Computed values

- antipolar Pbca ZrO₂ (211) slab in vacuum (2 cation layers), indices defined for lattice constants 10.1, 5.3, 5.1 Å, nothing adsorbed: one-shot HSE06 on r2SCAN+rVV10 orbitals and geometries (remark: not checked against measurements; it may have no barrier to the lower form; only metastable) γ_surf (mean of both faces) 1.15 J/m2, E − E(bulk monoclinic P21/c) 867.7 meV per cation
- a free-standing (111) film of 5 cation layers cut from non-polar orthorhombic (Pbcn) HfO2, indexed on a 4.9 × 5.7 × 5.2 Å cell, bare: PBEsol on r2SCAN+rVV10 geometries (remark: not checked against measurements) γ_surf (mean of both faces) 1.37 J/m2, E − E(bulk monoclinic P21/c) 544.9 meV per cation, bulk energy difference ΔE, parent phase minus monoclinic (P21/c) phase 133.1 meV per cation, absolute difference in E_vac between the top and bottom surfaces 0.00 eV